Simulation summary

GST-124 in R-3m, Al-on-Ge substitution (Al_Ge), substituted fraction x = 1/4 by DFT (r2SCAN) -> DOS within ~0.4 eV of EF 0.401 states/eV per atom
SiSn in Cm, neutral vacant Sn site (Vac_Sn) (site 5 of 5), 30-atom simulation cell by revPBE+D3(BJ) -> DOS within ~0.4 eV of EF 0.192 states/eV per atom
MoGeSi in Pmn21 by DFT-LDA -> DOS within ~0.4 eV of EF 0.132 states/eV per atom
Zr3CN2 in I4/mmm, neutral antisite N on the C sublattice (N_C), 30-atom simulation cell by DFT (PBE) -> DOS within ~0.4 eV of EF 0.276 states/eV per atom
RuCoNiAl3 in P3m1, Pd substituting for Ru, 25% Pd by DFT (PBE) -> DOS within ~0.4 eV of EF 0.487 states/eV per atom
Ni3PdGe2Si2 in Pm, neutral vacant Si site (Vac_Si) (6-fold site), 32-atom simulation cell by rev-vdW-DF2 -> DOS within ~0.4 eV of EF 0.316 states/eV per atom
SnSi3 in C2/m by DFT (r2SCAN) -> DOS within ~0.4 eV of EF 0.160 states/eV per atom
Si4GeC3 in P-43m, neutral vacant Ge site (Vac_Ge), 32-atom simulation cell by DFT (PBEsol) (remark: doubtful) -> DOS within ~0.4 eV of EF 0.164 states/eV per atom
Cu4RbS3 in P4/mmm, Te-on-S substitution (Te_S) (8-fold site), substituted fraction x = 1/12 by DFT (PBE) (remark: doubtful) -> DOS within ~0.4 eV of EF 0.389 states/eV per atom
HgZnAu2Ca3Sr3 in Amm2 by PW91 -> DOS within ~0.4 eV of EF 0.698 states/eV per atom
vanadium disilicide in P3112, Bi-on-Si substitution (Bi_Si), substituted fraction x = 1/18 by DFT (r2SCAN) -> DOS within ~0.4 eV of EF 0.447 states/eV per atom
Al4CoPt in I422 by DFT-LDA -> DOS within ~0.4 eV of EF 0.527 states/eV per atom
NiAs-type SnPt in P63/mmc by BLYP -> DOS within ~0.4 eV of EF 0.400 states/eV per atom
TiZr3Hf2N6 in P3m1, O-on-N substitution (O_N) (site 6 of 6), doped with 16.7% oxygen by DFT (PBEsol) -> DOS within ~0.4 eV of EF 0.349 states/eV per atom
HfSe2, P substituting for Se in a sheet, 12.5% P by DFT (PBE) -> DOS within ~0.4 eV of EF 0.261 states/eV per atom
Al4PtRh2Ru in P4mm by DFT (PBE) -> DOS within ~0.4 eV of EF 0.276 states/eV per atom
ZnAu3 (R2) by DFT (PBEsol) -> DOS within ~0.4 eV of EF 0.229 states/eV per atom
MoTiPdS6 in Cm, Sb-on-S substitution (Sb_S) (site 4 of 6), substituted fraction x = 1/18 by r²SCAN+D3(BJ)+SOC -> DOS within ~0.4 eV of EF 0.266 states/eV per atom
CoFe4 in I4/m by DFT (r2SCAN) -> DOS within ~0.4 eV of EF 0.478 states/eV per atom, spin polarisation of the electronic states near the Fermi level -44.75 %, maximum site-projected spin moment 2.808 μB
FeInO3 in P63/mmc, neutral vacant In site (Vac_In), 30-atom simulation cell by RPBE -> DOS within ~0.4 eV of EF 0.364 states/eV per atom, spin polarisation of the electronic states near the Fermi level -37.04 %, net spin magnetization integrated over the cell 21.01 μB, maximum site-projected spin moment 2.946 μB
Nb2SC MAX phase in P63/mmc, O-on-C substitution (O_C), substituted fraction x = 1/8 by DFT (PBE) -> DOS within ~0.4 eV of EF 0.475 states/eV per atom
Mn3TiNb2P6 in P-31m by DFT (PBE) -> DOS within ~0.4 eV of EF 0.660 states/eV per atom, spin polarisation of the electronic states near the Fermi level -20.93 %, maximum site-projected spin moment 2.124 μB, enthalpy of mixing ΔH_mix from the P-3m1 end members MnTiP2 and MnNbP2 4.154 meV atom⁻¹
TaHf3S3Se5, Cl-on-S substitution (Cl_S) (site 3 of 3) in a sheet, doped with 16.7% chlorine by DFT-LDA -> DOS within ~0.4 eV of EF 0.311 states/eV per atom
AlW2N in P63/mmc, B-on-N substitution (B_N), substituted fraction x = 1/8 by DFT (PBE) -> DOS within ~0.4 eV of EF 0.607 states/eV per atom
C2Si3 in Cm, B substituting for Si (site 2 of 6), 4.17% B by DFT (r2SCAN) -> DOS within ~0.4 eV of EF 0.061 states/eV per atom
Nb4CP3 in P3m1, neutral vacant C site (Vac_C) (site 2 of 2), 48-atom simulation cell by DFT-LDA -> DOS within ~0.4 eV of EF 0.514 states/eV per atom
SnFe3 in P63/mmc, Al-on-Sn substitution (Al_Sn), substituted fraction x = 1/6 by r²SCAN+rVV10 -> DOS within ~0.4 eV of EF 0.517 states/eV per atom, spin polarisation of the electronic states near the Fermi level -27.42 %, net spin magnetization integrated over the cell 44.92 μB, maximum site-projected spin moment 2.619 μB
disilicon carbide in Pm by GFN1-xTB (tight binding) -> DOS within ~0.4 eV of EF 0.266 states/eV per atom
InMg5 in P-62m, Sn-on-In substitution (Sn_In), substituted fraction x = 1/6 by DFT (PBEsol) (remark: doubtful) -> DOS within ~0.4 eV of EF 0.393 states/eV per atom
Ti5Ge3 in P63/mcm, neutral C interstitial (C_i), 32-atom simulation cell by MS2 -> DOS within ~0.4 eV of EF 0.646 states/eV per atom
body-centered tetragonal elemental tin in I4/mmm, Pb at a substitutional site (Pb_Sn), doped with 6.25% lead by DFT-LDA (remark: doubtful) -> DOS within ~0.4 eV of EF 0.481 states/eV per atom
delta-molybdenum mononitride in P63mc, Sn-on-Mo substitution (Sn_Mo) (site 2 of 2), substituted fraction x = 1/16 by DFT (r2SCAN) -> DOS within ~0.4 eV of EF 0.417 states/eV per atom